Computed values

With HSE06 with spin–orbit coupling, we obtain for holes in PbS2 (Pa-3) a maximum PF/τ at 300 K with a Seebeck coefficient of at least 100 μV/K in magnitude of 5.3 ×10¹⁰ W/(m K² s).
Calculations on sodium cuprate(III) (NaCuO2) (C2/m) (at 600 K) with r²SCAN yield a median velocity of phonons carrying heat along the best-conducting direction of 4.4 km/s and a median relaxation time τ of the heat carriers in the direction of maximum thermal conductivity of 1.8 ps.